Calculated properties

[HSE06 ΔSCF on r2SCAN+rVV10 geometries] am-SiO2 with a surface OH concentration of 4.1 per nm², C atom (in C12H28HfO4; bonded to 3 H and C; one of 8 alike) of reacted Hf(OiPr)4 (split into C9H21HfO3 (on O) and C3H7O (on Si)), coverage 0.34 per nm² (remark: its lab check passed, but had no case like this; one small patch, and a learned potential made the glass; the surface is metastable, as it has a lower form; other products may be lower): core-level C 1s binding energy (from the vacuum level of the adsorbate-free surface, calibrated to one measured line) = 290.07 eV